First-principles data

Compound; Space group; Functional; Result
LaCo5Ge3; Cmcm; DFT-r2SCAN; "chroma 5; CIE L* 77; redness (a*) 0.00; yellowness (b*) 5; lowest of the three principal plasma energies 1.21 eV; ratio of the second-largest to the largest principal plasma energy 0.93"
Fe₃Tc₂Si; I4₁/amd, #141; DFT-r2SCAN; "chroma 1; CIE L* 81.9; redness (a*) 0.00; yellowness (b*) 1; lowest of the three principal plasma energies 1.74 eV; ratio of the second-largest to the largest principal plasma energy 0.68"
D019 Ti3In; P63/mmc; DFT-r2SCAN; "chroma 3; CIE L* 77; redness (a*) 2; yellowness (b*) 1; lowest of the three principal plasma energies 1.57 eV; ratio of the second-largest to the largest principal plasma energy 0.95"
L21 GaMnRu₂; -; DFT-r2SCAN; "chroma 1; CIE L* 80.3; redness (a*) 0.00; yellowness (b*) -1; lowest of the three principal plasma energies 2.59 eV; ratio of the second-largest to the largest principal plasma energy 1"
Zn₂Y₃Pr; P4/mmm, #123; DFT-r2SCAN; "chroma 1; CIE L* 77; redness (a*) 1; yellowness (b*) -1; lowest of the three principal plasma energies 2.03 eV; ratio of the second-largest to the largest principal plasma energy 0.74"
Mo₃ZrN₄; Pm3̄m, #221; DFT-r2SCAN; "chroma 15; CIE L* 82; redness (a*) 1; yellowness (b*) 15; lowest of the three principal plasma energies 4.85 eV; ratio of the second-largest to the largest principal plasma energy 1"
VNb₈; I4/mmm, #139; DFT-r2SCAN; "chroma 2; redness (a*) 1; yellowness (b*) 1; lowest of the three principal plasma energies 4.11 eV; ratio of the second-largest to the largest principal plasma energy 0.99; light transmittance τv of a layer of thickness 10 nm under daylight illumination 21 %"
Co₂NdGe₂; I4/mmm, #139; r²SCAN+rVV10; "chroma 4; CIE L* 72; redness (a*) -1; yellowness (b*) 4; lowest of the three principal plasma energies 2.53 eV; ratio of the second-largest to the largest principal plasma energy 0.88"
PtRhMn₆; P4/mmm, #123; DFT-r2SCAN; "chroma 4; CIE L* 82; redness (a*) -1; yellowness (b*) 4; lowest of the three principal plasma energies 3.00 eV; ratio of the second-largest to the largest principal plasma energy 0.68"